First-principles data

iridium (Fm-3m, cubic), Ag solute substituting for Ir at the edge dislocation with Burgers vector 1/2⟨110⟩, dislocation with b = 1/2⟨110⟩ lying along ⟨112⟩ in the (111) slip plane, defect–image distance 9.4 Å along the line by PBEsol -> nearest-neighbor distance of Ag at the dislocation core 2.67 Å, q_Löwdin(Ag) at the dislocation core 0.47 e, separation between the most favourable binding site and the centre of the dislocation core 3.5 Å, excess Voronoi volume of the lowest-energy site, evaluated in the undecorated dislocation core 8.3 %
Rh_4 cluster on monolayer MoSe$_{2}$, most stable cluster geometry obtained, surface reaction not included by PBEsol (remark: the same calculation in r2SCAN+rVV10 missed its lab check; rests on an intact structure that is metastable against reacting with the surface) -> single-atom removal energy, referenced to an isolated adatom on the surface 1.38 eV, E_2 + E_2 − E$_{N}$ (adsorbed clusters, N the total number of atoms) 1.68 eV
reaction Mo(N(CH3)2)* + H* → Mo* + HN(CH3)2* on Mo(321) by rev-vdW-DF2 (remark: this method puts whole depositions too far uphill) -> Δ$_{r}$E for separately adsorbed species 0.84 eV
bare TiN(100), reaction Ru(tmm)(CO)3 → Ru(tmm)(CO)2* + CO* (Ru(tmm)(CO)3 = tricarbonyl(trimethylenemethane)ruthenium) at a full inhibitor layer of ethanol (bound by EtOH → C2H5O* + ½ H2; 6.7 per nm²), 1.78 nm² cell by r2SCAN+rVV10 (remark: not checked against measurements) -> apparent activation energy relative to the separated reactants 1.98 eV, transition-state energy difference between the inhibited and uninhibited surfaces (inhibited − uninhibited, each at its best site) 2.75 eV, energy change of reaction from isolated reactants to adsorbed products 0.85 eV